Formula, Case, Theory, Remark, "Hf 4f7/2 core ionization energy (relative to the vacuum level of the surface with no adsorbate, calibrated using one experimental peak) [eV]"
"fluorinated monoclinic HfO2(001), with 7.6 bridging F per nm²", "surface Hf atom (bonded to 5 O and F, and to 2 F of the adsorbate; 1.4 Å below the adsorbate-free surface's top heavy atom) beside reacted F2 (split into 2 × F (on Hf)), coverage 0.95 per nm²", PBEsol ΔSCF on r2SCAN+rVV10 geometries, "its lab check passed, but had no case like this; one of several forms of this termination; the surface is metastable, as it has a lower form; its calibration, in a metal, may not carry over; other products may be lower; less sure for a transition metal in a compound", 22.33